Ga2O3 (amorphous), O atom (neighbours Ga at 1.86 Å (which has 4 O), Ga at 1.87 Å (5 O), Ga at 1.93 Å (5 O)), pristine structure from quench run 4, 1 eV line broadening, absolute energy scale set by the measured peak of ZnO by r²SCAN with a full core hole (remark: such values missed their lab check; a learned potential made the glass) -> onset of the O K-edge absorption (where the cross-section reaches 0.25 Mb) 532.79 eV, centroid of the O K-edge absorption (over 528 to 548 eV) 538.89 eV, peak energy of the O K-edge absorption (1st of 3 peaks) 534.4 eV, peak energy of the O K-edge absorption (2nd of 3 peaks) 537.1 eV, peak energy of the O K-edge absorption (3rd of 3 peaks) 541.0 eV
amorphous InGaZnO4 of low density (5.53 g/cm³), O atom (neighbours In at 2.09 Å (which has 5 O), In at 2.21 Å (6 O), In at 2.22 Å (6 O), In at 2.45 Å (6 O)), defect-free, quenched sample 2, 1 eV broadening, energy scale calibrated to ZnO's measured peak by r²SCAN with a full core hole (remark: such values missed their lab check; a learned potential made the glass) -> onset of the O K-edge absorption (where the cross-section reaches 0.25 Mb) 531.09 eV, centroid of the O K-edge absorption (over 528 to 548 eV) 538.15 eV, peak energy of the O K-edge absorption (1st of 3 peaks) 532.9 eV, peak energy of the O K-edge absorption (2nd of 3 peaks) 538.2 eV, peak energy of the O K-edge absorption (3rd of 3 peaks) 545.9 eV
In2O3 (amorphous), O atom (neighbours In at 2.16 Å (which has 5 O), In at 2.20 Å (5 O), In at 2.22 Å (5 O), In at 2.28 Å (6 O); 2.6 Å from the defect) at an O vacancy (charge +2; the missing O was bonded to 3 In; nearest metals In at 2.2 Å, In at 2.6 Å, In at 2.7 Å, In at 3.4 Å and In at 3.7 Å), 1 eV broadening, energies calibrated against the measured ZnO peak by r²SCAN with half a core hole (remark: such values missed their lab check; a learned potential made the glass; includes a lasting rearrangement of the glass) -> onset of the O K-edge absorption (where the cross-section reaches 0.25 Mb) 531.03 eV, centroid of the O K-edge absorption (over 528 to 548 eV) 538.39 eV, peak energy of the O K-edge absorption (1st of 3 peaks) 533.3 eV, peak energy of the O K-edge absorption (2nd of 3 peaks) 538.3 eV, peak energy of the O K-edge absorption (3rd of 3 peaks) 541.2 eV
amorphous oxide of In and Ga in the atomic ratio 1:1, O atom (neighbours Ga at 1.84 Å (which has 4 O), In at 2.15 Å (5 O), In at 2.18 Å (6 O)), pristine structure from quench run 3, 1 eV line broadening, absolute energy scale set by the measured peak of ZnO by r²SCAN with half a core hole (remark: such values missed their lab check; a learned potential made the glass) -> onset of the O K-edge absorption (where the cross-section reaches 0.25 Mb) 531.27 eV, centroid of the O K-edge absorption (over 528 to 548 eV) 538.68 eV, peak energy of the O K-edge absorption (1st of 3 peaks) 532.8 eV, peak energy of the O K-edge absorption (2nd of 3 peaks) 537.0 eV, peak energy of the O K-edge absorption (3rd of 3 peaks) 541.7 eV
amorphous In-Ga-Zn oxide (In:Ga:Zn = 10:1:1), O atom (neighbours In at 2.04 Å (which has 5 O), In at 2.07 Å (6 O), In at 2.14 Å (6 O), In at 2.45 Å (7 O)), defect-free, quenched sample 4, rearranged to a lower form, 1 eV broadening, energy scale calibrated to ZnO's measured peak by r²SCAN with a full core hole (remark: such values missed their lab check; a learned potential made the glass) -> onset of the O K-edge absorption (where the cross-section reaches 0.25 Mb) 531.68 eV, centroid of the O K-edge absorption (over 528 to 548 eV) 538.63 eV, peak energy of the O K-edge absorption (1st of 3 peaks) 533.6 eV, peak energy of the O K-edge absorption (2nd of 3 peaks) 538.4 eV, peak energy of the O K-edge absorption (3rd of 3 peaks) 546.5 eV
amorphous oxide with a metal composition of In:Ga:Zn = 1:3:2, O atom (of a hydroxyl; neighbours Ga at 1.86 Å (which has 4 O), In at 2.13 Å (5 O); H at 0.973 Å; 0.97 Å from the defect) at interstitial H (charge +1; as a hydroxyl; nearest metals Ga at 2.3 Å, Zn at 2.7 Å, In at 2.7 Å, Ga at 2.9 Å and In at 2.9 Å), 1 eV broadening, energies calibrated against the measured ZnO peak by LAK with a full core hole on r²SCAN geometries (remark: such values missed their lab check; a learned potential made the glass) -> onset of the O K-edge absorption (where the cross-section reaches 0.25 Mb) 534.29 eV, centroid of the O K-edge absorption (over 528 to 548 eV) 539.36 eV, peak energy of the O K-edge absorption (the only peak) 536.9 eV
amorphous oxide with a metal composition of In:Ga:Zn = 5:1:3, O atom (neighbours Ga at 1.93 Å (which has 5 O), Zn at 2.04 Å (4 O), Zn at 2.08 Å (5 O), In at 2.21 Å (6 O)), pristine structure from quench run 3, 1 eV line broadening, absolute energy scale set by the measured peak of ZnO by r²SCAN with half a core hole (remark: such values missed their lab check; a learned potential made the glass) -> onset of the O K-edge absorption (where the cross-section reaches 0.25 Mb) 531.58 eV, centroid of the O K-edge absorption (over 528 to 548 eV) 539.02 eV, peak energy of the O K-edge absorption (1st of 3 peaks) 533.9 eV, peak energy of the O K-edge absorption (2nd of 3 peaks) 536.9 eV, peak energy of the O K-edge absorption (3rd of 3 peaks) 541.4 eV
amorphous oxide with a metal composition of In:Ga:Zn = 4:2:3, O atom (neighbours Ga at 1.80 Å (which has 4 O), Ga at 1.83 Å (4 O), In at 2.17 Å (6 O)), pristine structure from quench run 2, 1 eV line broadening, absolute energy scale set by the measured peak of ZnO by r²SCAN with a full core hole (remark: such values missed their lab check; a learned potential made the glass) -> onset of the O K-edge absorption (where the cross-section reaches 0.25 Mb) 532.79 eV, centroid of the O K-edge absorption (over 528 to 548 eV) 538.87 eV, peak energy of the O K-edge absorption (1st of 3 peaks) 534.7 eV, peak energy of the O K-edge absorption (2nd of 3 peaks) 538.3 eV, peak energy of the O K-edge absorption (3rd of 3 peaks) 546.8 eV
amorphous oxide with a metal composition of In:Ga:Zn = 5:1:6, O atom (of a hydroxyl; neighbours Zn at 2.10 Å (which has 4 O), In at 2.25 Å (6 O), In at 2.32 Å (6 O); H at 0.973 Å; 0.97 Å from the defect) at interstitial H (charge +1; as a hydroxyl; nearest metals Zn at 2.3 Å, Zn at 2.5 Å, In at 2.5 Å, In at 2.7 Å and In at 2.9 Å), 1 eV broadening, energies calibrated against the measured ZnO peak by LAK with a full core hole on r²SCAN geometries (remark: such values missed their lab check; a learned potential made the glass) -> onset of the O K-edge absorption (where the cross-section reaches 0.25 Mb) 533.49 eV, centroid of the O K-edge absorption (over 528 to 548 eV) 538.77 eV, peak energy of the O K-edge absorption (1st of 2 peaks) 535.5 eV, peak energy of the O K-edge absorption (2nd of 2 peaks) 538.5 eV
amorphous oxide with a metal composition of In:Ga:Zn = 3:1:2, O atom (neighbours Zn at 1.94 Å (which has 5 O), In at 2.12 Å (5 O), In at 2.31 Å (6 O), In at 2.33 Å (6 O)), pristine structure from quench run 1, 1 eV line broadening, absolute energy scale set by the measured peak of ZnO by r²SCAN with half a core hole (remark: such values missed their lab check; a learned potential made the glass) -> onset of the O K-edge absorption (where the cross-section reaches 0.25 Mb) 531.63 eV, centroid of the O K-edge absorption (over 528 to 548 eV) 538.38 eV, peak energy of the O K-edge absorption (1st of 2 peaks) 533.3 eV, peak energy of the O K-edge absorption (2nd of 2 peaks) 536.7 eV
amorphous In-Ga-Zn oxide (In:Ga:Zn = 2:1:2), O atom (neighbours Zn at 1.97 Å (which has 4 O), In at 2.13 Å (6 O), Zn at 2.13 Å (4 O), In at 2.15 Å (5 O); 2.89 Å from the defect) at an O vacancy (charge +2; the missing O was bonded to 2 Ga and 1 Zn; nearest metals Zn at 2.1 Å, Ga at 2.3 Å, Ga at 2.8 Å, Zn at 3.1 Å and In at 3.1 Å), 1 eV broadening, energy scale calibrated to ZnO's measured peak by r²SCAN with a full core hole (remark: such values missed their lab check; a learned potential made the glass) -> onset of the O K-edge absorption (where the cross-section reaches 0.25 Mb) 531.69 eV, centroid of the O K-edge absorption (over 528 to 548 eV) 538.44 eV, peak energy of the O K-edge absorption (1st of 2 peaks) 534.1 eV, peak energy of the O K-edge absorption (2nd of 2 peaks) 538.1 eV
amorphous oxide with a metal composition of In:Ga:Zn = 4:1:1, O atom (neighbours In at 2.08 Å (which has 6 O), In at 2.12 Å (5 O), In at 2.13 Å (5 O)), pristine structure from quench run 3, 1 eV line broadening, absolute energy scale set by the measured peak of ZnO by r²SCAN with a full core hole (remark: such values missed their lab check; a learned potential made the glass) -> onset of the O K-edge absorption (where the cross-section reaches 0.25 Mb) 531.28 eV, centroid of the O K-edge absorption (over 528 to 548 eV) 538.38 eV, peak energy of the O K-edge absorption (1st of 3 peaks) 532.7 eV, peak energy of the O K-edge absorption (2nd of 3 peaks) 539.5 eV, peak energy of the O K-edge absorption (3rd of 3 peaks) 545.7 eV
amorphous oxide with a metal composition of In:Ga:Zn = 2:2:1, O atom (of a hydroxyl; neighbours In at 2.22 Å (which has 5 O), In at 2.28 Å (6 O), In at 2.42 Å (5 O); H at 0.973 Å; 0.97 Å from the defect) at interstitial H (charge +1; as a hydroxyl; nearest metals In at 2.6 Å, In at 2.8 Å, In at 2.9 Å, In at 3.0 Å and Ga at 3.1 Å), 1 eV broadening, energies calibrated against the measured ZnO peak by LAK with a full core hole on r²SCAN geometries (remark: such values missed their lab check; a learned potential made the glass) -> onset of the O K-edge absorption (where the cross-section reaches 0.25 Mb) 533.16 eV, centroid of the O K-edge absorption (over 528 to 548 eV) 539.04 eV, peak energy of the O K-edge absorption (1st of 3 peaks) 535.7 eV, peak energy of the O K-edge absorption (2nd of 3 peaks) 538.8 eV, peak energy of the O K-edge absorption (3rd of 3 peaks) 545.0 eV
amorphous In-Ga-Zn oxide (In:Ga:Zn = 2:1:1), O atom (neighbours Zn at 2.04 Å (which has 4 O), In at 2.18 Å (5 O), In at 2.20 Å (5 O), In at 2.25 Å (6 O)), defect-free, quenched sample 3, 1 eV broadening, energy scale calibrated to ZnO's measured peak by LAK with a full core hole on r²SCAN geometries (remark: such values missed their lab check; a learned potential made the glass) -> onset of the O K-edge absorption (where the cross-section reaches 0.25 Mb) 531.55 eV, centroid of the O K-edge absorption (over 528 to 548 eV) 538.12 eV, peak energy of the O K-edge absorption (1st of 3 peaks) 533.9 eV, peak energy of the O K-edge absorption (2nd of 3 peaks) 537.2 eV, peak energy of the O K-edge absorption (3rd of 3 peaks) 545.6 eV
amorphous In-Ga-Zn oxide (In:Ga:Zn = 1:1:2), O atom (neighbours Ga at 1.82 Å (which has 4 O), Zn at 1.94 Å (4 O), In at 2.10 Å (5 O)), defect-free, quenched sample 2, 1 eV broadening, energy scale calibrated to ZnO's measured peak by r²SCAN with a full core hole (remark: such values missed their lab check; a learned potential made the glass) -> onset of the O K-edge absorption (where the cross-section reaches 0.25 Mb) 532.03 eV, centroid of the O K-edge absorption (over 528 to 548 eV) 538.50 eV, peak energy of the O K-edge absorption (1st of 2 peaks) 536.3 eV, peak energy of the O K-edge absorption (2nd of 2 peaks) 540.2 eV
amorphous oxide of In and Zn in the atomic ratio 1:3, mean spectrum of 8 random O atoms, pristine structure from quench run 4, 1 eV line broadening, absolute energy scale set by the measured peak of ZnO by LAK with a full core hole on r²SCAN geometries (remark: such values missed their lab check; a learned potential made the glass) -> onset of the O K-edge absorption (where the cross-section reaches 0.25 Mb) 531.92 eV, centroid of the O K-edge absorption (over 528 to 548 eV) 538.44 eV, peak energy of the O K-edge absorption (the only peak) 534.4 eV
amorphous In-Ga-Zn oxide (In:Ga:Zn = 1:3:6), O atom (neighbours Ga at 1.87 Å (which has 4 O), Zn at 1.90 Å (4 O), Zn at 1.95 Å (4 O), Zn at 2.21 Å (4 O)), defect-free, quenched sample 3, 1 eV broadening, energy scale calibrated to ZnO's measured peak by r²SCAN with a full core hole (remark: such values missed their lab check; a learned potential made the glass) -> onset of the O K-edge absorption (where the cross-section reaches 0.25 Mb) 532.86 eV, centroid of the O K-edge absorption (over 528 to 548 eV) 538.58 eV, peak energy of the O K-edge absorption (1st of 3 peaks) 534.6 eV, peak energy of the O K-edge absorption (2nd of 3 peaks) 537.4 eV, peak energy of the O K-edge absorption (3rd of 3 peaks) 543.5 eV
amorphous oxide with a metal composition of In:Ga:Zn = 1:1:4, O atom (neighbours Ga at 1.83 Å (which has 4 O), Zn at 1.98 Å (4 O), In at 2.14 Å (5 O)), pristine structure from quench run 3, 1 eV line broadening, absolute energy scale set by the measured peak of ZnO by r²SCAN with a full core hole (remark: such values missed their lab check; a learned potential made the glass) -> onset of the O K-edge absorption (where the cross-section reaches 0.25 Mb) 531.95 eV, centroid of the O K-edge absorption (over 528 to 548 eV) 538.43 eV, peak energy of the O K-edge absorption (1st of 5 peaks) 533.5 eV, peak energy of the O K-edge absorption (2nd of 5 peaks) 535.3 eV, peak energy of the O K-edge absorption (3rd of 5 peaks) 537.7 eV, peak energy of the O K-edge absorption (4th of 5 peaks) 540.6 eV